Calculated properties

[r2SCAN+rVV10] HgRb₆O₂ (P3̄1m): PDOS(EF) of mercury 5d orbitals per eV per atom of Hg = 0.00, PDOS(EF) of oxygen 2p orbitals per eV per atom of O = 0.15
[r²SCAN] SnCu₂Sr₂ (Immm): PDOS(EF) of strontium 4d orbitals per eV per atom of Sr = 0.33, PDOS(EF) of copper 3d orbitals per eV per atom of Cu = 0.051, PDOS(EF) of tin 5s orbitals per eV per atom of Sn = 0.014, PDOS(EF) of tin 5p orbitals per eV per atom of Sn = 0.22
[r²SCAN] Zn₉Au₂Ag₃ (C2/m): PDOS(EF) of silver 4d orbitals per eV per atom of Ag = 0.036, PDOS(EF) of gold 5d orbitals per eV per atom of Au = 0.054, PDOS(EF) of zinc 3d orbitals per eV per atom of Zn = 0.005
[r²SCAN] InRh₂Mg₂Sc₅ (P4/mbm): PDOS(EF) of scandium 3d orbitals per eV per atom of Sc = 0.99, PDOS(EF) of rhodium 4d orbitals per eV per atom of Rh = 0.14, PDOS(EF) of indium 5s orbitals per eV per atom of In = 0.015, PDOS(EF) of indium 5p orbitals per eV per atom of In = 0.44
[r²SCAN] Ir₅Ca₂B₄ (Fmmm): PDOS(EF) of calcium 3d orbitals per eV per atom of Ca = 0.15, PDOS(EF) of iridium 5d orbitals per eV per atom of Ir = 0.40, PDOS(EF) of boron 2p orbitals per eV per atom of B = 0.29
[r²SCAN] Sr2Pd4Ga3Sn (P-4m2): PDOS(EF) of strontium 4d orbitals per eV per atom of Sr = 0.39, PDOS(EF) of palladium 4d orbitals per eV per atom of Pd = 0.23, PDOS(EF) of gallium 4s orbitals per eV per atom of Ga = 0.070, PDOS(EF) of gallium 4p orbitals per eV per atom of Ga = 0.50, PDOS(EF) of tin 5s orbitals per eV per atom of Sn = 0.037, PDOS(EF) of tin 5p orbitals per eV per atom of Sn = 0.55
[r²SCAN] ZrMnCoSi2 (I-4m2): PDOS(EF) of zirconium 4d orbitals per eV per atom of Zr = 0.53, PDOS(EF) of manganese 3d orbitals per eV per atom of Mn = 0.35, PDOS(EF) of cobalt 3d orbitals per eV per atom of Co = 0.45, PDOS(EF) of silicon 3p orbitals per eV per atom of Si = 0.11
[r²SCAN] Pd₂AgO₄ (C2/m): PDOS(EF) of silver 4d orbitals per eV per atom of Ag = 0.066, PDOS(EF) of palladium 4d orbitals per eV per atom of Pd = 0.69, PDOS(EF) of oxygen 2p orbitals per eV per atom of O = 0.34